Simulation summary

| formula | symmetry | method | linear dichroism of the O K edge [Mb] | depth of the O K edge's first peak under the conduction band by the Bethe-Salpeter equation [eV] |
|---|---|---|---|---|
| BaZn$_{2}$O$_{3}$ | Cmc2$_{1}$, #36 | BSE on r²SCAN | 0.97 | -1.2 |
| Sr2Bi2O2Se3 | C2/m | BSE on r²SCAN | 4.00 | 0.1 |
| ThTa$_{2}$O$_{7}$ | Imma, #74 | BSE on r²SCAN | 1.58 | 0.9 |
| Nd$_{4}$Cu$_{2}$O$_{7}$ | C2/m, #12 | BSE on r²SCAN | 3.24 | 0.2 |
| ZrSnO$_{4}$ | Cmmm, #65 | BSE on r²SCAN | 2.20 | -0.3 |
| h-YInO$_{3}$ | - | BSE on r²SCAN | 1.58 | 0.1 |
| BaSnTeO$_{6}$ | P312, #149 | BSE on r²SCAN | 1.16 | 1.6 |
| anti-Ruddlesden-Popper Ca$_{4}$P$_{2}$O | - | BSE on r²SCAN | 2.98 | -1.0 |
| Y$_{4}$Zr$_{3}$O$_{12}$ | P-1, #2 | BSE on r²SCAN | 3.35 | 0.8 |
| Ba$_{2}$YBiO$_{6}$ | Fm-3m, #225 | BSE on r²SCAN | 0.00 | 1.5 |
| orthorhombic CaHfO$_{3}$ | - | BSE on r²SCAN | 1.79 | 0.7 |
| rhombohedral YOF | R-3m, #166 | BSE on r²SCAN | 1.45 | 1.5 |
| scheelite-type BaWO$_{4}$ | - | BSE on r²SCAN | 0.59 | 3.0 |
| Ba3Ga4O9 | P-1 | BSE on r²SCAN | 1.80 | -0.1 |
| K$_{4}$Ti$_{2}$(O$_{2}$)$_{2}$F$_{8}$·H$_{2}$O | C2/c, #15 | BSE on r²SCAN | 15.00 | 4.3 |
| NaSr$_{3}$TaO$_{6}$ | R-3c, #167 | BSE on r²SCAN | 0.434 | 1.7 |
| BaSr$_{2}$MgSi$_{2}$O$_{8}$ | P-3m1, #164 | BSE on r²SCAN | 1.36 | 0.5 |
| La$_{2}$Pd$_{2}$O$_{7}$ | Fd-3m, #227 | BSE on r²SCAN | 0.00 | 0.3 |
| ferroelectric LiTaO$_{3}$ | - | BSE on r²SCAN | 0.80 | 1.1 |
| Ba$_{5}$Bi$_{2}$O$_{2}$ | P4/mmm, #123 | BSE on r²SCAN | 1.12 | -1.2 |
| Ho$_{3}$ONSe$_{2}$ | C2/m, #12 | BSE on r²SCAN | 1.41 | 0.3 |
| perovskite SrCeO$_{3}$ | - | BSE on r²SCAN | 1.12 | 1.0 |
| Ag$_{3}$(SO$_{4}$)F | P-43m, #215 | BSE on r²SCAN | 0.00 | -3.2 |
| NaLa(SO$_{4}$)$_{2}$ | P-1, #2 | BSE on r²SCAN | 4.66 | 0.4 |